Calculated properties

[ωB97M-V/SMD//B3LYP-D4] wet-etch step in which water, helped by H2SO4, breaks the Si-O bond of Si(OH)3-OH in aqueous solution, reactants plus 3 explicit H2O, preformed etchant complex conc. 1 M, associative mechanism (remark: this method missed its lab check): electronic energy of the product complex relative to the separated reactants = -45.1 kJ/mol
[ωB97M-V/SMD//B3LYP-D4] hydrolytic cleavage of the silicon–germanium bond of the SiGe model compound SiF3-Ge(GeH3)3 by H2O in an aqueous medium, pure water, 3 explicit water molecules added, via the associative pathway (remark: this method missed its lab check): electronic energy of the product complex relative to the separated reactants = -100.6 kJ/mol
[ωB97M-V/SMD//B3LYP-D4] HF2⁻-mediated Si–O bond scission in the SiO2 model cluster SiF3-OSi(OH)3 in water, no added explicit water, 1 mol L⁻¹ etchant, associative reaction path (remark: this method missed its lab check; with so few waters the separated reactants lie too high, so the etchant seems too reactive): electronic energy of the product complex relative to the separated reactants = -105.8 kJ/mol
[ωB97M-V/SMD//B3LYP-D4] Si–Si bond scission by NH2O⁻ in water for the silicon model cluster Si(SiH3)3–SiH3, associative pathway, 3 additional explicit waters, etchant concentration 1 mol/L (remark: this method missed its lab check): electronic energy of the product complex relative to the separated reactants = -93.8 kJ/mol
[ωB97M-V/SMD//B3LYP-D4] aqueous-phase rupture of the Si-H bond of Si(OSiH3)2(SiH3)-H (Si native oxide cluster) by OH⁻ accompanied by N(CH3)4⁺, reactants plus 3 explicit H2O, preformed etchant complex conc. 1 M, associative mechanism (remark: this method missed its lab check): electronic energy of the product complex relative to the separated reactants = -157.1 kJ/mol
[ωB97M-V/SMD//B3LYP-D4] hydrolytic Ge–Si cleavage facilitated by aqueous ethylenediamine in a GeH2(SiH3)-SiH3 cluster representing SiGe, 1 M etchant, +3 explicit H2O, direct reaction, no adduct formed (remark: this method missed its lab check): electronic energy of the product complex relative to the separated reactants = -14.0 kJ/mol
[ωB97M-V/SMD//B3LYP-D4] the aqueous cleavage of the Si-Si bond of SiH2(SiH3)-SiH3 (a cluster model of silicon) by OH⁻, 6 further explicit waters, etchant at 1 mol/L, associative path (remark: this method missed its lab check): electronic energy of the product complex relative to the separated reactants = -120.3 kJ/mol